Simulation summary

DFT-LDA gives a (11-20) film of YAu₂In (about 9 Å thick (on the ordered crystal's own axes)) an E_vac − EF of 4.35 eV.
MS-PBEl predicts that a (100)-oriented surface of marcasite-type nickel diselenide [Pnnm] (9.7 Å film) has an E_vac − EF of 4.96 eV.
DFT-LDA predicts that a (101̄0)-oriented surface of VAu₃ [P6₃/mmc] (9.9 Å film) (remark: not the ground state) has an E_vac − EF of 5.24 eV.
DFT (PBEsol) predicts that a (001)-oriented surface of V₃W₃Mo [P1̄] (12.1 Å film) has an E_vac − EF of 4.17 eV.
N12 predicts that a (001)-oriented surface of Hf₂Au₈Zn [Immm] (12.7 Å film) has an E_vac − EF of 3.97 eV.
mTASK predicts that a sheet of PdNb₂Te₆ [C2/m] (1 layer) has an E_vac − EF of 4.48 eV.
hybrid DFT (HSE06) gives a (100)-oriented surface of GdPt₂Ge₂ [P4/nmm] (8.5 Å film) an E_vac − EF of 4.24 eV.
DFT (PBEsol) gives a (110)-oriented surface of B2 GdCu (12.2 Å film) an E_vac − EF of 3.14 eV.
hybrid DFT (HSE06) predicts that the (11-20) surface of MgTi2C [R3m] (9.2 Å film) has an E_vac − EF of 3.32 eV.
DFT (PBEsol) gives a (101̄0)-oriented surface of NbMo₆ [R3̄] (6.8 Å film) an E_vac − EF of 4.45 eV.
TASK predicts that a (110) film of FeSi (iron monosilicide) (about 14 Å thick, with Mn for the outermost Fe) (remark: doubtful) has an E_vac − EF of 4.23 eV.
DFT (r2SCAN) gives a (110)-oriented surface of Co₂NiCu₂ [I4mm] (5.2 Å film) an E_vac − EF of 4.60 eV.
DFT (r2SCAN) predicts that a (110)-oriented surface of TaVWSi₆ [Fmm2] (7.9 Å film) has an E_vac − EF of 4.80 eV.
HSEsol predicts that a (100)-oriented surface of Pt₂Cu₅Ge [Pbam] (7.9 Å film) has an E_vac − EF of 4.61 eV.
hybrid DFT (HSE06) predicts that a (100)-oriented surface of ThCr2Si2-type TbFe₂Ge₂ [I4/mmm] (4.0 Å film) (remark: doubtful) has an E_vac − EF of 4.34 eV.
hybrid DFT (HSE06) gives the (11-20) surface of NbRuGe [P-6m2] (6.4 Å film) an E_vac − EF of 4.46 eV.
DFT (PBEsol) gives a (110)-oriented surface of TaCu₂Al [P4/mmm] (6.1 Å film) an E_vac − EF of 4.45 eV.
DFT (PBEsol) gives a (100)-oriented surface of Ir₃RhAl₄ [I4/mmm] (8.4 Å film) an E_vac − EF of 5.11 eV.
hybrid DFT (HSE06) gives a (110)-oriented surface of ordered Ta₀.₂₅Nb₀.₇₅Ru [P4/mmm] (10.7 Å film) an E_vac − EF of 4.58 eV.
mBEEF gives a (110)-oriented surface of TiNb₂Mn₃ [P4/mmm] (8.5 Å film) (remark: doubtful) an E_vac − EF of 4.55 eV.
DFT (r2SCAN) predicts that a (100)-oriented surface of Mg₆AgAl [I4/mmm] (4.5 Å film) (remark: doubtful) has an E_vac − EF of 3.75 eV.
HISS predicts that a (100)-oriented surface of V₅Mo [C2/m] (11.0 Å film) has an E_vac − EF of 3.92 eV.
r²SCAN+rVV10 gives a (101̄1)-oriented surface of NiCu₂ [P3̄m1] (10.2 Å film) an E_vac − EF of 5.09 eV.
BEEF-vdW gives a (010)-oriented surface of TiPtSi₂ [Pmn2₁] (16.7 Å film) an E_vac − EF of 4.23 eV.
HSE12s predicts that a (001)-oriented surface of Au₆Ag₅Cu [Immm] (12.1 Å film) has an E_vac − EF of 4.45 eV.
DFT (PBEsol) predicts that the (10-10) surface of CeNiZn [P-62m] (11.9 Å film) has an E_vac − EF of 2.87 eV.
BEEF-vdW gives a (100)-oriented surface of MnAu₃ [I4/mmm] (4.0 Å film) an E_vac − EF of 5.08 eV.
DFT-LDA predicts that a (112̄0)-oriented surface of TiCrC [R3m] (5.9 Å film) has an E_vac − EF of 3.31 eV.
DFT (PBEsol) predicts that a (100) film of Ca₂Pd₂Bi (about 8 Å thick (on the ordered crystal's own axes), with Sr for the outermost Ca) has an E_vac − EF of 2.52 eV.
DFT (PBEsol) predicts that a (110)-oriented surface of Ti₃Co₂Al [P4/mmm] (4.0 Å film) has an E_vac − EF of 4.06 eV.
hybrid DFT (HSE06) predicts that a (100)-oriented surface of Ni₄Cu₃Zn [I4/mmm] (4.0 Å film) (remark: doubtful: the cells may be in different spin or electronic states, so their differences needn't come from the stated change) has an E_vac − EF of 4.29 eV.
SCAN+rVV10 gives a (110)-oriented surface of HfZrAuAg [P4mm] (12.2 Å film) an E_vac − EF of 4.43 eV.